DFT results

crystal & space group & system & functional & result \\
\hline
CuPdPtFe & I-4m2, #119 & cobalt substitutional on palladium (Co_Pd), 1-in-8 replacement & GGA-PBEsol & density of states within about 0.4 eV of the Fermi energy 0.566 states/eV per atom; spin polarisation near the Fermi level -38.66 %; total spin magnetic moment of the cell 31.61 μ_B; maximum local spin moment 3.168 μ_B \\
Co4VHf & F-43m, #216 & neutral vanadium vacancy (Vac_V), calculated in a cell of 24 atoms & GGA-PBEsol & density of states within about 0.4 eV of the Fermi energy 1.462 states/eV per atom; spin polarisation near the Fermi level -19.49 %; maximum local spin moment 0.831 μ_B \\
CoRuTaTi & Pmmm, #47 & iron substitutional on cobalt (Fe_Co), 1-in-8 replacement & r²SCAN & density of states within about 0.4 eV of the Fermi energy 0.502 states/eV per atom; spin polarisation near the Fermi level 47.23 %; total spin magnetic moment of the cell 13.11 μ_B; maximum local spin moment 1.696 μ_B \\
Ta3Nb3S8 & Pm & - & HSE & density of states within about 0.4 eV of the Fermi energy 0.301 states/eV per atom \\
Al7AgLa2 & P-4m2, #115 & - & r²SCAN+D3(BJ)-ATM+SOC & density of states within about 0.4 eV of the Fermi energy 0.328 states/eV per atom \\
SrVNiAs2 & I-4m2 & - & GGA-PBEsol & density of states within about 0.4 eV of the Fermi energy 0.572 states/eV per atom; spin polarisation near the Fermi level 38.23 %; maximum local spin moment 1.041 μ_B \\
InCuAu2 & I-4m2, #119 & mercury substitutional on indium (Hg_In), 1-in-9 replacement & BEEF-vdW & density of states within about 0.4 eV of the Fermi energy 0.289 states/eV per atom \\
Al4Mo11Nb & I-42m, #121 & neutral niobium-on-molybdenum antisite (Nb_Mo) (site 1 of 3), calculated in a cell of 32 atoms & r²SCAN+SOC & density of states within about 0.4 eV of the Fermi energy 0.384 states/eV per atom \\